Calculated properties

Crystal  Symmetry  System  Method  Remark  Top optical phonon [cm-1]
L12 Ir₃Nb  -  +3% strain along [111], no Poisson relaxation  HSE06  without LO-TO splitting  185
Ca₂SrSiCl₂  Immm  -  rVV10  without LO-TO splitting  280
AgPt₅  Cmmm  using the Pt₅Cu cell parameters  MACE-MPA-0 (machine-learned potential)  without LO-TO splitting  205
CdSiO₃  Ibam  using the ZnSiO₃ cell parameters  PBEsol  without LO-TO splitting  1037